Calculated properties

Crystal & Symmetry & System & Theory & Near-Fermi-level density of states (DOS, window half-width ≈ 0.2 eV) [states/eV per atom] \\
\hline
Zr$_{2}$Ir$_{6}$B & #225 & (111) surface, slab thickness = 4.6 Å & PBEsol & 0.734 \\